DFT results

## Ti2NCl2 [P-3m1]
rev-vdW-DF2 results
heat of formation: -1.9 eV atom⁻¹

## Hf3ZrO [Cm], (100) surface
r2SCAN meta-GGA results
γ_surf: 1.9 J m⁻²

## ilmenite-type TlSbO3 [R-3]
G0W0@r2SCAN results
computed difference between the direct and fundamental G0W0 band gaps without excitonic effects: 0.31 eV

## Mg2Pd5Sb [Pbam]
r2SCAN meta-GGA results
r2SCAN-calculated λ × mean-squared phonon energy: 57 meV²
logarithmic average phonon frequency ω_log in r2SCAN: 11.2 meV
thermodynamic critical field μ₀H_c(T = 0 K): 0 mT